## Sr3Ga2As4 (C2/c, monoclinic)
HSE06 results
calculated maximum gap around the Fermi energy: 1.357 eV
calculated energy gap between occupied and unoccupied states: 1.357 eV

## Cu2SnCl6 (R-3), sheet, 1 layer
HSE06+D3 results
ionisation energy: 6.97 eV

## YCu4Zn2 (I4/mmm), (101) surface, 3.9 Å film
r2SCAN results
⟨dNN⟩: 2.493 Å
film thickness (nucleus to nucleus): 2.256 Å
shortest nearest-neighbor distance: 2.383 Å

## TaCoAl (P-62m)
mBEEF results
D(E) averaged from about 0.4 eV below to about 0.4 eV above EF: 0.621 states/eV per atom

## Hf2Sn (I4/mmm), (001) surface, 19.2 Å film
r2SCAN results
workfunction: 3.94 eV

## TcF2Cl2 (Cmmm, orthorhombic), neutral vacant chlorine site (Va_Cl), calculated in a cell of 30 atoms
rVV10 results
D(E) averaged from about 0.4 eV below to about 0.4 eV above EF: 0.969 states/eV per atom

## CoPtNiCuAl4 (I4mm, tetragonal)
MACE-MPA-0 (machine-learned potential) results
G_VRH: 52.32 GPa
Young's modulus (Voigt–Reuss–Hill average): 142.0 GPa
highest Γ-point phonon frequency of the simulation cell: 337.9 1/cm
energy relative to the composition-weighted average of Co2NiCuAl4 and Pt2NiCuAl4 in their P4mm forms: 8.959 meV/atom
Hill-averaged Poisson ratio: 0.357
longitudinal wave speed cL in a polycrystal: 5.476 km s⁻¹

## Sc3NiGa3Ge2 (P-62m, hexagonal), (10-10) surface, slab thickness = 17.2 Å
LDA results
remark: doubtful: it includes the strain energy of another functional's geometry
γ_surf: 1.25 J/m²

## Mo7WCr (Fmm2, orthorhombic)
PET-OMat-S (machine-learned potential) results
transverse elastic wave velocity in the polycrystal: 3.209 km s⁻¹
θD^el: 429.2 K

## ScNiAl4 (P21/m, monoclinic), mercury-on-aluminum substitution (Hg_Al) (4-fold site), substitution level 1/16
HSE06 results
energy of substitution: 1.07 eV

## MgPt4Ni2Pd2 (Imm2, orthorhombic)
r2SCAN results
D(E) averaged from about 0.4 eV below to about 0.4 eV above EF: 0.751 states/eV per atom
spin polarization P close to the Fermi level: -29.73 %
highest spin magnetic moment among all atomic sites: 1.025 Bohr magnetons

## HfNi2B2 (I4/mmm), (100) surface, 6.8 Å film
HSEsol results
workfunction: 4.36 eV